Computed values

elemental silicon (Fd-3m, No. 227), F on an interstitial site at the 90° Lomer dislocation, Burgers vector 1/2⟨110⟩, line along ⟨110⟩, glide plane (001), core structure: 5/7 ring, one defect per 15.4 Å of line
functional: HSE06 on r2SCAN geometries
remark: the same calculation in r2SCAN missed its lab check; the crystal between the cell's cores is strongly sheared
defect–dislocation binding energy for q = +1, positive for attraction: 1.19 eV
defect–dislocation binding energy for q = -1, positive for attraction: 1.40 eV